First-principles data

At the DFT-PBEsol level, a thin (110)-oriented layer of ordered Hg0.5Mg0.5S (about 11 Å thick ({100} on the underlying cubic axes), with Be for the outermost Hg) shows a vacuum work function of 5.15 eV.
At the DFT-PBE level, the (001) surface of AuCuFe2Bi2 (space group P-4m2, tetragonal) (15.2 Å film) shows a vacuum work function of 3.86 eV.
According to DFT-PBEsol, the (10-10) surface of Sc2In (space group P63/mmc) (12.9 Å film) has a vacuum work function of 3.79 eV.
According to DFT-PBE, the (001) surface of rock-salt HfN (9.1 Å film) has a vacuum work function of 2.27 eV. Experimentally, HfN (Fm-3m) has a work function of 3.7 eV.
At the DFT-PBE level, the (100) surface of PtNiAl2 (space group Pmn2_1, orthorhombic) (6.2 Å film) shows a vacuum work function of 4.68 eV.
At the PW91 level, the (001) surface of Au (space group Im-3m, cubic) (11.6 Å film) shows a vacuum work function of 4.99 eV. When Au (fcc, Fm-3m) is measured, the work function is 5.47 eV (single crystal, (001) face).
At the DFT-PBE level, a thin (100)-oriented layer of Na2Au3 (about 7 Å thick, with Ni for the outermost Au) shows a vacuum work function of 3.53 eV.
According to DFT-PBE, the (010) surface of SnPb2SiCGe3 (space group Amm2, orthorhombic) (12.4 Å film) has a vacuum work function of 4.43 eV.
According to optB88-vdW, the (001) surface of Ag2Cd (space group Immm, orthorhombic) (18.0 Å film) has a vacuum work function of 4.39 eV.
According to DFT-r2SCAN, a thin (001)-oriented layer of In (about 7 Å thick, with Sn for the outermost In) (remark: doubtful) has a vacuum work function of 3.97 eV.
According to DFT-r2SCAN, the (010) surface of TiNbGe4 (space group Amm2, orthorhombic) (7.4 Å film) has a vacuum work function of 4.60 eV.
At the DFT-PBEsol level, the (110) surface of TiHfCN (space group P4/mmm, tetragonal) (4.4 Å film) shows a vacuum work function of 2.77 eV.
At the DFT-PBEsol level, the (100) surface of RuO2 (space group P42/mnm) (11.2 Å film) shows a vacuum work function of 5.67 eV. In experiments on RuO2 (P42/mnm), the work function is 4.9 eV.
At the DFT-PBE level, the (010) surface of CoCuGaAs (space group Pmn2_1, orthorhombic) (17.3 Å film) shows a vacuum work function of 4.43 eV.
According to DFT-PBE, the (100) surface of TiCoNiSi2 (space group I-4m2) (5.4 Å film) has a vacuum work function of 4.57 eV.
At the DFT-PBE level, the (110) surface of NbFeZn2 (space group P4/mmm, tetragonal) (3.9 Å film) shows a vacuum work function of 4.14 eV.
According to DFT-PBEsol, the (010) surface of ZrTi2N3 (space group Immm, orthorhombic) (6.5 Å film) has a vacuum work function of 2.72 eV.
At the r2SCAN+D3(BJ) level, the (010) surface of Ga (space group Cmce) (15.3 Å film) shows a vacuum work function of 4.79 eV. In the lab, Ga (Cmce) shows a work function of 4.12 eV (photoelectric).
At the DFT-PBEsol level, a (110) film of RuNi (about 9 Å thick ({100} on the underlying cubic axes)) shows a vacuum work function of 4.97 eV.
According to DFT-PBEsol, the (100) surface of MnFeB2 (space group Pmn21) (7.4 Å film) has a vacuum work function of 4.84 eV.
At the DFT-r2SCAN level, the (001) surface of CoWP (space group Pnma, orthorhombic) (10.0 Å film) shows a vacuum work function of 4.32 eV.
At the DFT-PBEsol level, the (100) surface of D022 TiAl3 (7.6 Å film) shows a vacuum work function of 4.42 eV.
According to DFT-PBEsol, the (100) surface of YNi2B2C (space group I4/mmm, tetragonal) (5.3 Å film) has a vacuum work function of 4.15 eV.
At the RPBE level, the (100) surface of AgInBi (space group Imm2) (8.0 Å film) shows a vacuum work function of 3.86 eV.